Calculated properties

r²SCAN ΔSCF on r²SCAN+rVV10 geometries run on pristine am-InGaZnO4 surface, surface Zn atom (bonded to 3 O, and to F of the adsorbate; 1.5 Å below the adsorbate-free surface's top heavy atom) beside intact adsorbed MoF6, adsorbed at an areal density of 0.86/nm² (remark: its lab check passed, but had no case like this; one small patch, and a learned potential made the glass; partly dissociated, with a bond stretched by over 18%; its calibration, in a metal, may not carry over; a bond of the surface opens) finished: core-level Zn 2p3/2 binding energy (from the vacuum level of the adsorbate-free surface, calibrated to one measured line) = 1027.58 eV